With HSE, we obtain for the N_O defect in orthorhombic Hf1 O2 [Pca2_1] (on the O site with 3 Hf neighbours at a mean 2.10 Å, net spin 0 μB at charge +1 and 1 μB at charge 0) (remark: a lower electronic state was found; one vibration describes it poorly; such values missed their lab check) a Huang–Rhys factor on the q = +1 potential energy surface, starting from the q = 0 structure of 36, an effective vibrational energy ħΩ of the charge +1 state along the +1/0 configuration coordinate of 57 meV, a Huang–Rhys factor on the q = 0 potential energy surface, starting from the q = +1 structure of 110 and an effective vibrational energy ħΩ of the charge 0 state along the +1/0 configuration coordinate of 37 meV.